[r2SCAN meta-GGA] cubic LiPtCd2 in Fm-3m, no. 225: nearest-neighbour bond length d(Li–Cd) = 2.81 angstrom, nearest-neighbour bond length d(Pt–Cd) = 2.81 angstrom
[r2SCAN+U] monoclinic Na2Ba3Cr4F20 in P2_1/c, no. 14: mean atoms-in-molecules (AIM) charge on Na = 0.91 e, mean atoms-in-molecules (AIM) charge on Ba = 1.77 e, mean atoms-in-molecules (AIM) charge on Cr = 2.05 e, mean atoms-in-molecules (AIM) charge on F = -0.77 e